Calculated properties

Compound & Case & Method & Remark & E$_m$ into a neighbouring V_Ta [eV] \\
\hline
In on Ta's site in amorphous Ru37Ta37N26 & mean over sites & PBEsol on r2SCAN geometries & not checked against measurements; a learned potential made the glass; only 2 sites gave a value; sites were chosen for an easy hop of the host's atom & 0.39 \\
P at an Ta site in a-Ta$_{50}$N$_{32}$O$_{18}$ & unweighted average over sites & RPBE on r2SCAN geometries & not checked against measurements; a learned potential made the glass; other atoms move most in some hops; only 2 sites gave a value; sites were chosen for an easy hop of the host's atom & 2.01 \\
B at an Ta site in a-Ta$_{50}$Si$_{20}$N$_{30}$ & unweighted average over sites & r²SCAN & not checked against measurements; a learned potential made the glass; sites were chosen for an easy hop of the host's atom & 1.46 \\
B at an Ta site in a-TaC & unweighted average over sites & PBEsol on r2SCAN geometries & not checked against measurements; a learned potential made the glass; sites were chosen for an easy hop of the host's atom & 0.90 \\
B at an Ta site in a-Ta$_{40}$W$_{35}$Si$_{25}$ & unweighted average over sites & RPBE on r2SCAN geometries & not checked against measurements; a learned potential made the glass; only 1 site gave a value; sites were chosen for an easy hop of the host's atom & 0.63 \\